Computed values

Crystal  Symmetry  System  Theory  Calculated band gap [eV]
CdO$_{2}$Sn  No. 99  pressurized to 1 GPa  rev-vdW-DF2  0.47